* chalcopyrite AgInS$_{2}$ (110) (I$\bar{4}$2d), 6.3 Å film: DFT (PBE) E$_{surf}$ 0.34 J/m²
* IrPtO$_{4}$ (100) (P$\bar{4}$2$_{1}$m), 6.9 Å film: SevenNet-0 (machine-learned potential) E$_{surf}$ 0.93 J/m²
* C11b FeAl$_{2}$ (101), 14.0 Å film: PET-OMAD-S+D3(BJ) (machine-learned potential) E$_{surf}$ 3.04 J/m²
* CoNiSi$_{4}$ (001) (C2/m), 6.4 Å film: PET-OMat-S (machine-learned potential) E$_{surf}$ 1.60 J/m²
* Sc$_{2}$InN$_{3}$ (110) (I4/mmm), 6.8 Å film: DFT (PBEsol) E$_{surf}$ 1.15 J/m²
* Ca$_{3}$Au (100) (Pnma), 7.8 Å film: DFT (PBEsol) E$_{surf}$ 0.58 J/m²
* CoNiCuAl$_{3}$ (010) (Amm2), 8.2 Å film: DFT (r2SCAN) E$_{surf}$ 1.65 J/m²
* Ag$_{2}$O$_{3}$ (010) (Fdd2), 9.7 Å film: DFT (r2SCAN) E$_{surf}$ 1.25 J/m²